First-principles data

Formula  Symmetry  Case  Functional  Remark  mh* (harmonic average over directions) [m_0]
HfSnCO  R3m  -  LAK  doubtful  0.468
Cd1 S1 Se1 Zn1  P-4m2, tetragonal  4 + 4 superlattice  PBE  -  0.283
Br1 Cl1 Pd1  Cc, monoclinic  1 + 1 superlattice  GLLB-SC  -  1.912
Ge1 Hf1 O8 Si1 Zr1  I-4, tetragonal  1 + 1 superlattice  rSCAN  doubtful  1.533
TiSiO4 (titanium orthosilicate)  Cmmm, orthorhombic  -  AM05  -  1.829
Al2Ga2P2AsSb  P-4  2 + 2 superlattice  RPBE+D3  -  0.216
Cd1 Se1 Te1 Zn1  P-4m2, tetragonal  4 + 4 superlattice  PBE+D3(BJ)  doubtful: the cell isn't fully relaxed  0.163
Al3 As1 P2  Cm, monoclinic  -  MS2  -  0.405
K2SeBr6 (potassium hexabromoselenate)  Fm-3m, cubic  -  r²SCAN  doubtful  1.075
As4 C1 Ge2 O2 Si1  P1, triclinic  1 + 1 superlattice  PBEsol  -  0.418
Li4 O6 Se1 Te1  P1, triclinic  1 + 1 superlattice  WC  doubtful  2.500
In1 N2 Sc1  P3m1, trigonal  4 + 4 superlattice  PBEsol  doubtful  1.265
HfZrO4 (HZO)  Pc, monoclinic  -  r²SCAN  doubtful  2.381
Hf1 S6 Se2 Sn2 Zr1  P3m1, trigonal  1 + 1 superlattice  GLLB-SC  -  0.380
Al2 As2 Ga1 In1 P2  R3m, rhombohedral  2 + 2 superlattice  LDA  -  0.223
cubic strontium titanate  Pm-3m, cubic  -  PW91  doubtful  1.159
Cs1 Hf1 La1 O6 Zr1  Amm2, orthorhombic  2 + 2 superlattice  PBE  -  1.482
ZnHgS2  Pmn21  -  GLLB-SC  -  0.336
GaAlAs2  Pmc21  -  vdW-DF-C09  -  0.196
Ag1 La1 O2  R-3m, rhombohedral  -  PBEsol  doubtful  1.265
Al1 As1 In1 P1  Pm, monoclinic  -  MS2  -  0.208
Cd2MgZnS2Se2  P3m1  2 + 2 superlattice  PBEsol  -  0.379
K2PtC2  P-3m1  -  PBE  doubtful  0.501
Cd1 Hg1 S2  Pmn21, orthorhombic  -  PBE  -  0.151
C2 Ge1 Sn1  P63mc, hexagonal  -  PBEsol+D3(BJ)  -  0.313
Mg1 O6 Sn2 Zn1  Pm, monoclinic  2 + 2 superlattice  PBEsol  doubtful  0.677
NaNbO3 (sodium niobate)  Amm2, orthorhombic  -  PBEsol  doubtful  1.601
YScO3  P63/mmc  -  PBE  doubtful  1.412
Ga1 In1 P2  Pca21, orthorhombic  2 + 2 superlattice  PBEsol  -  0.164
Al1 In1 P2  P-4m2, tetragonal  -  PBEsol  -  0.244
TaNbO4F2  P4/mmm  1 + 1 superlattice  AM05  doubtful  1.756
CuTaO3  R-3c  -  PBE  doubtful  2.188